formula; symmetry; system; theory; remark; surface energy [J/m²]; measured
BaZnAsF; P4/nmm, no. 129; (100) face, 6.3 Å thick film; PBEsol; -; 0.68; -
CrTi3ZrN5; I4mm; (110) surface, 8.6 Å film; PBEsol; -; 1.33; -
MgCdSe₂; I4̄2d, no. 122; (110) face, 12.7 Å thick film; MACE-MPA-0 (machine-learned potential); -; 0.36; -
ZrCuSiP; P4/nmm, no. 129; (100) face, 3.6 Å thick film; MACE-MPA-0 (machine-learned potential); -; 1.40; -
KHgSb; P63/mmc; (11-20) surface, 7.2 Å film; revPBE+D3(BJ); doubtful: it includes the strain energy of another functional's geometry; 0.54; -
Si₂CGe; R3m, no. 160; (112̄0) face, 3.5 Å thick film; WC; doubtful: it includes the strain energy of another functional's geometry; 0.67; -
rock-salt ZnO; Fm-3m; (001) surface, 6.4 Å film; PBE+D3(BJ); doubtful: it includes the strain energy of another functional's geometry; 0.93; -
G-phase MnAl₁₂; -; (001) face, 11.1 Å thick film; r2SCAN; -; 1.28; -
tetrataenite (FeNi); -; (110) face, 5.2 Å thick film; AM05; -; 3.01; -
bcc In; -; (001) face, 5.6 Å thick film; LDA; doubtful: it includes the strain energy of another functional's geometry; 0.64; In (I4/mmm): mean surface energy = 0.674 J/m² (high temperature, near melting point)
c-BN; -; (110) face, 9.0 Å thick film; LDA; doubtful: it includes the strain energy of another functional's geometry; 3.39; -
EuGe2-type CaSi₂; -; (112̄0) face, 3.9 Å thick film; PET-OMAD-S (machine-learned potential); doubtful; 0.86; -
Ni₂PI; Pmn2₁, no. 31; (100) face, 5.2 Å thick film; PBE; -; 0.25; -
B2 CoAl; Pm-3m; (110) surface, 6.0 Å film; PBE; -; 2.33; -
TiAs; P6₃/mmc, no. 194; (112̄0) face, 9.0 Å thick film; PET-OMat-S (machine-learned potential); -; 1.30; -
VWSi4; C2/m; (110) surface, 5.9 Å film; PET-OMAD-S (machine-learned potential); -; 2.41; -